Computed values

Calculations on RbSr3Ge2Ta2O12 [Pn-3m] with r²SCAN yield a maximum on-site magnetic moment of 0.20 Bohr magnetons, a magnetisation μ0M of 0.05 T, a spin polarization ratio at the Fermi energy (absolute value) of 93 % and a lowest energy among non-FM spin configurations, referenced to FM of 4.3 meV per magnetic atom. With r²SCAN, we obtain for BaHf(BO3)2 [R-3c] an electronic contribution to the dielectric constant from r2SCAN of 3.20. Calculations on Ti3B27O9N25 [P1] with r²SCAN yield a B0 of 113 GPa. With r²SCAN, we obtain for RuTaTe4 [Pmn21] an atomic volume of 27.3 Å^3/atom. With r²SCAN, we obtain for a Sn4ZnPt5Pd4Sc5(101) slab [I-4] a surface energy γ of 1.35 J/m2. Calculations on Mg4MnGe3O12 [R-3] with r2SCAN+U yield a heat of formation of -2.42 eV/atom. Calculations on Hg3Ra5Sb [Cmmm] with r2SCAN+D4 yield a mass density of 8.06 g/cc, a formation energy ΔEcp relative to the most competing phases of 54 meV per atom and a DOS(EF) of 0.59 per eV per atom. With r2SCAN+U+rVV10, we obtain for WTeO6 [Pn-3] a B0 of 105 GPa. With r²SCAN, we obtain for MoO3 [Pcca] a net spin moment of 0.00 Bohr magnetons per atom. With r²SCAN, we obtain for Al7Co8 [P-3m1] a B0 of 193 GPa. With r²SCAN, we obtain for a La3GeSe2(105) slab [Immm] a surface energy γ of 0.68 J/m2. With r²SCAN, we obtain for a PtNiCuTe3(001) slab [C2/m] (slab: large) an OH adsorption energy using the regularized-restored SCAN (r²SCAN) functional of 1.12 eV, an OOH adsorption energy using the regularized-restored SCAN (r²SCAN) functional of 4.56 eV and a r2SCAN adsorption energy difference (OH minus OOH) of -3.44 eV. With a learned potential (on structures that it relaxed and DFT didn't), we obtain for ZrSiO4 [I41/amd] (ion: O, by: vacancy, directions: 1) (remark: here with no correction for the supercell's size) an activation energy for oxygen migration by the vacancy mechanism along the most favourable path, from a machine-learned interatomic potential of 1.41 eV. With r2SCAN+rVV10, we obtain for Ba2ZrTiS6 [P21/c] a heat of formation of -2.05 eV/atom. Calculations on In5Ge4Se14 [C2/m] with r2SCAN+rVV10 yield a rigidity modulus of 16 GPa and a modulus of elasticity of 42 GPa. Calculations on TcNiAsO7 [P-3] (start: HSE06) with spin-polarised G0W0 from HSE06 (with r2SCAN+U's spin-orbit coupling added) yield a QP band gap Eg (G0W0/HSE06, with SOC) of 5.42 eV, an exchange splitting of the conduction band minimum from G0W0 on top of HSE06 including spin-orbit coupling of 0.00 eV and an energy of the lowest unoccupied d state above the CBM (G0W0 on HSE06, with SOC) of 0.00 eV. With r²SCAN, we obtain for a Sr3Ge2O7(001) slab [I4/mmm] a surface energy γ of 0.66 J/m2. Calculations on Sc2Hg3S6 [R-3] with r2SCAN+rVV10 yield a mass density of 5.20 g/cc, a formation energy ΔEcp relative to the most competing phases of 178 meV per atom and an E_coh of 3.61 eV/atom. Calculations on hexagonal La2O3 [P-3m1] with PBE0 yield a heat of formation of -3.55 eV/atom. Experiment gives it a formation enthalpy of -1793.7 kJ/mol (A-type hexagonal). With RPBE, we obtain for a Zn3Au3Pt10(001) slab [C2/m] (remark: on (001), nearest to Pt) a dissociative adsorption barrier of gas-phase H2 (RPBE) of 0.17 eV and an E_ads(dissociated H2, adjacent fragments, RPBE) of -0.11 eV. With r²SCAN, we obtain for a B2 RhSc(111) slab a surface energy γ of 2.01 J/m2. Calculations on TiTl2O3 [Pnma] with an optimally tuned hybrid with spin-orbit coupling yield a theoretical bandgap of 3.08 eV. With r²SCAN, we obtain for Va_Ti[0] in Rh2CoTi [P4/mmm] (Ti-rich) an E_f of 4.40 eV. Calculations on CrAg2O4 [Fddd] with r²SCAN yield a rigidity modulus of 12 GPa and a modulus of elasticity of 33 GPa. Calculations on GeSi2N4 [P21/m] with r²SCAN yield an atomic volume of 11.0 Å^3/atom. Calculations on a CuAsTe(010) slab [Pnma] (slab: large) with r²SCAN yield a H adsorption energy (r2SCAN) of -0.28 eV, a Cl adsorption energy (r2SCAN) of -0.41 eV and a r2SCAN-calculated ΔΔE_ads(H − Cl) of 0.13 eV. With the RPA on a reaction (on r2SCAN's orbitals, with some energies from r2SCAN), we obtain for NiCuO2 [R-3m] (reaction: release_O2) (remark: from its rivals) a RPA decomposition energy per O2 released of 2.39 eV per molecule. With DD-r2SCANH with spin-orbit coupling, we obtain for Na6Sr4TaSbO12 [F222] a theoretical bandgap of 6.30 eV. Calculations on TcRe4C3 [P-6m2] with r2SCAN, for its lowest face yield a γs of 3.66 J/m2 and a Φ of 5.93 eV. With r2SCAN+rVV10, we obtain for Cs2HfTe3 [P21/c] (elements: metals) a lowest formation energy of an AB + BA antisite defect pair of 1.93 eV. Calculations on FeB-type HfSi [Pnma] with r²SCAN yield a net spin moment of 0.00 Bohr magnetons per atom. Calculations on an Al4Tb3PrCa4Te16(100) slab [P1] with r2SCAN+rVV10 yield a surface energy γ of 0.50 J/m2.